First-principles data

C4H8N2O6U (space group C2/c) by r²SCAN and r²SCAN+rVV10 → static dielectric constant 6.0
AgInGa4Te8 (space group C2) by r²SCAN and r²SCAN+rVV10 → static dielectric constant 12.5
C12H6N2O4Pb (space group Pmn21) by r²SCAN and r²SCAN+rVV10 → static dielectric constant 7.1
Mn2SiP4O14 (space group C2/c) by r²SCAN+U and HSE06 → static dielectric constant 6.3
AgB4O6F (space group C2) by r2SCAN → static dielectric constant 5.1
LiRb2AsO4 (space group Cmc21) by r2SCAN → static dielectric constant 7.2
cubic CdO2 (space group Pa-3) by r2SCAN → static dielectric constant 9.2
BiNiO5As (space group P-1) by r²SCAN+U and HSE06 → static dielectric constant 12.7
layered lithium cobalt oxide by r²SCAN+U → static dielectric constant 12.3
Na4Al3Si3O12I (space group P-43n) by r2SCAN → static dielectric constant 5.2
lithium yttrium polyphosphate (space group C2/c) by r2SCAN → static dielectric constant 6.3
hexagonal barium bromide by r²SCAN and r²SCAN+rVV10 → static dielectric constant 10.2
AgAsO4 (space group C2/c) by r2SCAN → static dielectric constant 7.3
InScSe3 (space group Cmc21) by r²SCAN and r²SCAN+rVV10 → static dielectric constant 18.5
Ca8SrAs6 (space group R-3) by r²SCAN and r²SCAN+rVV10 → static dielectric constant 14.0
Ba3Rh(BO3)3 (space group R-3) by r2SCAN → static dielectric constant 10.4
InLaGeS4 (space group P21) by r²SCAN and r²SCAN+rVV10 → static dielectric constant 16.9
InYSeS (space group P-6m2) by r²SCAN and r²SCAN+rVV10 → static dielectric constant 33.2
PtSr2N2 (space group I4/mmm) by r²SCAN and HSE06 → static dielectric constant 17.0
Co2MnSe4 (space group Fd-3m) by r²SCAN and HSE06 → static dielectric constant 12.3
Mg3SrSiN4 (space group I41/a) by r2SCAN → static dielectric constant 17.0
Ba3V2O3S4 (space group P63) by r²SCAN and PBEsol+U → static dielectric constant 13.5
AgBaB3S6 (space group Cc) by r2SCAN → static dielectric constant 7.2
K2NiF4-type FeK2F4 by r²SCAN+U and HSE06 → static dielectric constant 8.3